formula & case & functional & remark & Φ$_{Bn}$ = E$_C$(oxide) − E$_F$(metal) [eV] \\
\hline
a stack of amorphous HfO2 between TaN(001) electrodes with 4.8 more O per nm² & interface 1 & LAK & one small model of the interface; the same calculation in HSE06 failed its lab check & 1.32 \\
a-Al$_2$O$_3$ sandwiched between two Ru(0001) electrodes & interface 2 & LAK & one small model of the interface; the same calculation in HSE06 failed its lab check & 1.63 \\
stack of orthorhombic Hf0.5Zr0.5O2 between TiN(111) electrodes with 5.6 more O per nm² & interface 2 & DFT-HSE06 & one small model of the interface; run without spin; this method failed its lab check & 0.96 \\
TiN(001)/a-Al$_2$O$_3$/TiN(001) sandwich structure & interface 2 & DFT-PBEsol & one small model of the interface; the same calculation in HSE06 failed its lab check & 0.45 \\
a stack of amorphous Al2O3 between Mo(110) electrodes & interface 2 & DFT-HSE06 & one small model of the interface; this method failed its lab check & 1.73 \\
TiN(001)/a-HfO$_2$/TiN(001) MIM stack with an additional O areal density of 5.2 nm⁻² & interface 2 & LAK & one small model of the interface; the same calculation in HSE06 failed its lab check & 2.66 \\